According to r2SCAN, Ge₇Si₂₅ (space group P1, No. 1) has a r2SCAN gap without the coupling of 0.73 eV.